DFT results

crystal; space group; system; theory; remark; binding energy of interstitial nitrogen to the vacancy excluding ZPE (positive for attraction) [eV]; trapping energy of interstitial nitrogen at the vacancy (positive if trapping is favourable, including r2SCAN zero-point energy) [eV]
Al3Ni2; P-3m1, #164; N at a vacancy trap on the Ni sublattice, nearest neighbors of N: 4 Al; PBEsol on rescaled r²SCAN geometries; "not checked against measurements; the lowest interstitial has a host atom off its site, which may take a high barrier to reach; in the undisturbed crystal it would dissolve less, bind to vacancies more strongly and perhaps move faster"; 1.14; 1.14
HfB2; P6/mmm; N trapped at a vacancy of Hf, N next to 2 B; RPBE on rescaled r²SCAN geometries; not checked against measurements; 1.08; 1.10
Al2Pt; Fm-3m, #225; N at a vacancy trap on the Pt sublattice, nearest neighbors of N: 4 Al; r²SCAN+rVV10 on rescaled r²SCAN geometries; "not checked against measurements; the lowest interstitial has a host atom off its site, which may take a high barrier to reach; in the undisturbed crystal it would dissolve less, bind to vacancies much more strongly and perhaps move faster"; 1.79; 1.80
CMo2; Pbcn, #60; N at a vacancy trap on the C sublattice, nearest neighbors of N: 6 Mo; RPBE on rescaled r²SCAN geometries; "not checked against measurements; the lowest interstitial has a host atom off its site, which may take a high barrier to reach; in the undisturbed crystal it would dissolve less, bind to vacancies more strongly and perhaps move faster"; 1.99; 1.99
IrO2; P42/mnm; N trapped at a vacancy of Ir, N next to 1 O, host O displaced off the lattice sites; RPBE on rescaled r²SCAN geometries; not checked against measurements; 2.58; 2.56